compound	case	theory	electron affinity [eV]
ordered W0.5Mo0.5S2	freestanding sheet	r2SCAN	4.25